Simulation summary

With CCSD(T)//ωB97X-D3(BJ), we obtain for the gas-phase ion-pair formation e⁻ + GaHCl → GaCl⁺ + H⁻ + e⁻ (remark: not checked against measurements) a thermochemical threshold energy at 0 K of 10.15 eV.
With r2SCAN + one-dimensional multiphonon theory with HSE06 coupling, we obtain for a nitrogen interstitial defect in 4H-silicon carbide (total magnetization (μB): 0 for q = +1, 1 for q = 0) (remark: other routes probably dominate; such values missed their lab check badly, and real capture can be far faster) a direct multiphonon capture cross-section at 300 K (electron capture at charge +1) of 2.3e-22 cm².